Within DFT-r2SCAN, an added Cl atom (bonded to 2 W at 2.57 to 2.58 Å and 2 Hf at 2.74 to 2.96 Å; 2.1 Å into the monoclinic HfO2(010) from the electrode's outer plane) at Cl on O's site (2.1 Å into the monoclinic HfO2(010) from the electrode's outer plane) in a stack of sandwich of m-phase HfO$_{2}$(010) between tungsten (110) slabs (oxygen content raised by 5.6 atoms per nm²) (remark: one small model of the interface; includes a wider rearrangement of the stack; atoms move off their sites) is found to have a topological (Bader) charge of Cl in the ground state of -0.75 e and a number of extra electrons on the core-ionised atom in bands within approximately 1 eV of the Fermi level of 0.01.
(dimethylamino)trimethylsilane adsorbed on bare Cu(100) (1.01 nm² cell) was studied in transition-state theory on r2SCAN+rVV10, where its Arrhenius activation energy E$_{a}$,des for desorption of the intact molecule, T = 250 °C equals 1.02 eV, its log10 of the pre-exponential factor for molecular desorption in s⁻¹ at 250 °C equals 17.9, its base-10 logarithm of the rate constant for desorption of the intact molecule in s⁻¹ at 150 °C equals 5.8, its base-10 logarithm of the rate constant for desorption of the intact molecule in s⁻¹ at 250 °C equals 8.1, its base-10 logarithm of the rate constant for desorption of the intact molecule in s⁻¹ at 350 °C equals 9.7 and its base-10 logarithm of the rate constant for desorption of the intact molecule in s⁻¹ at 450 °C equals 10.8.
Within DFT-r2SCAN, Sn on Zn's site near the interface of amorphous Al2O3 on amorphous InGaZn4O7 (0.3 Å into the amorphous InGaZn4O7 from interface 1) (remark: one site in one model; shallow levels aren't counted) is found to have a thermodynamically stable charge state for all Fermi levels in the gap of amorphous InGaZn$_{4}$O$_{7}$ of 2 e.
Within RPBE on r2SCAN geometries, slip by 1/3[1-100] on the (0001) plane in Os in P6$_{3}$/mmc, No. 194 (2% biaxial compressive strain in the plane) (remark: not checked against measurements) is found to have an unstable stacking-fault energy, relaxed only along the normal of 1187 mJ/m² and a generalised stacking fault energy at complete slip, with relaxation restricted to the normal direction of 645 mJ/m².
Within r2SCAN+rVV10, a single Ge adatom on bare Ge(100), with buckled dimers (p(2×2)) is found to have a shortest distance to an Ge atom at the most stable adsorption site of 2.48 Å, an adsorption height at the most stable site, measured from the clean surface's topmost atom of 0.55 Å, a Bader charge at the lowest-energy site of 0.19 e and a magnitude of the Hirshfeld atomic spin population N↑ − N↓ of the adatom at the minimum-energy site of 0.00 μ_B.
Within B3LYP-D4/C-PCM, the Ge(OH)$_{2}$F-SiH$_{3}$ cluster model of SiGe at the third transition state of germanium–silicon bond scission by HF$_{2}$⁻ in water (3 further explicit waters, etchant at 1 mol/L, associative path; at this point: Ge-Si breaks) is found to have a Ge–Si_LG distance (LG: leaving group) of 3.552 Å and an abs(ν$_{imag}$) of 120 cm⁻¹.
the elementary step CC(O)O* + * → CO$_{2}$* + C* on Mo(321) was studied in rev-vdW-DF2 (remark: the saddle has no imaginary mode on a rigid slab; the barrier may be too low, as DFT didn't follow the whole path), where its TS bond distance of the cleaving C–C bond equals 2.25 Å, its q$_{ads}$(TS), net Bader charge equals -2.22 e and its E$_{ZPE}$(TS) − E$_{ZPE}$(IS) equals -0.04 eV.
Be-doped, O-deficient tetragonal HfO$_{2}$ (P42/nmc) with Be on 6.25% of cation sites and compensating vacancies on 3.12% of O sites (zero stress, one Hf$_{30}$Be$_{2}$O$_{62}$ special quasirandom structure (SQS)) was studied in r2SCAN+rVV10 (remark: the tetragonal cell is distorted, and is tetragonal only on average), where its mean Bader charge on Be atoms equals 1.76 e, its mean Bader charge on Hf atoms equals 2.73 e and its mean Bader charge on O atoms equals -1.38 e.
Within transition-state theory on rev-vdW-DF2//r2SCAN+rVV10, the reaction [C5H7O2]* + Hf(NO3)4 → NO3* + [C5H7O2]Hf(NO3)3 at a full inhibitor layer of acetylacetone (enol) (bound by Hacac + NH2* → C5H7O2* + NH3; 3.4 per nm²), less one molecule per cell, on amorphous Si$_{3}$N$_{4}$ with surface densities of 4.3 NH$_{2}$ and 4.3 NH per nm² (at a gas pressure of 10 Pa, in a 1.16 nm² simulation cell) (remark: not checked against measurements; from a constrained structure, not a true saddle; its edge-sharing tetrahedra may be unusually reactive; one patch of a glass that a learned potential made; the slab has a lower form; with estimated vibrations) is found to have a log10(k/s⁻¹) from the adsorbed state at 250 °C of -14.5.
A Ga atom (neighbours O at 1.78, 1.84, 1.85 and 1.86 Å; nearest metal Ga at 2.80 Å; 2.35 Å from the defect) at an O vacancy (charge +2; the missing O was bonded to 3 Ga; nearest metals Ga at 2.2 Å, Ga at 2.4 Å, Ga at 2.7 Å, Ga at 3.4 Å and Ga at 3.5 Å) in a-Ga$_{2}$O$_{3}$ was studied in DFT-r2SCAN (remark: such values missed their lab check; a learned potential made the glass; the sign means little, as η is near 1), where its ⁷¹Ga quadrupolar coupling constant C_Q equals 18.7 MHz and its quadrupolar asymmetry equals 0.89.
an S vacancy with added 2 F near the interface of amorphous SiO2 on monolayer MoS2 (within 1L MoS$_{2}$, 1.5 Å away from interface no. 1) was studied in HSE06+D3(BJ) (remark: one site in one model), where its total spin magnetization in charge state 0 equals 0.00 μ_B.
an isolated pair of neutral Ni and Ta atoms (lowest electronic state found, head-on collision, by centre-of-mass energy) was studied in scalar-relativistic r2SCAN (remark: not checked against measurements), where its minimum interatomic separation R$_{min}$ in a collision at 300 eV equals 0.847 Å, its minimum interatomic separation R$_{min}$ in a collision at 1000 eV equals 0.643 Å and its minimum interatomic separation R$_{min}$ in a collision at 3000 eV equals 0.4691 Å.